Simulation summary

SrSnO3/PbSnO3 on PbSnO3(001) | a dielectric-dependent hybrid + SOC (remark: this method failed a lab check: barrier for electrons) | conduction band step from SrSnO3 to PbSnO3: 0.023 eV